DFT results

Boltzmann equation in PET-MAD, on a structure that the potential relaxed and DFT didn't run on Hg3TeO6 [R-3], temperature: 300 finished: share of the lattice thermal conductivity that is tunnelling between modes at 300 K by the Boltzmann equation in a learned potential = 4.67 %, share of the heat-carrying phonons' scattering that is by four-phonon collisions at 300 K by the Boltzmann equation in a learned potential = 18.6 %, free path beyond which half of the heat is carried at 300 K by the Boltzmann equation in a learned potential = 15.2 nm, lattice thermal conductivity along a at 300 K by the Boltzmann equation in a learned potential = 4.80 W/(m K), lattice thermal conductivity along b at 300 K by the Boltzmann equation in a learned potential = 4.80 W/(m K), lattice thermal conductivity along c at 300 K by the Boltzmann equation in a learned potential = 3.69 W/(m K)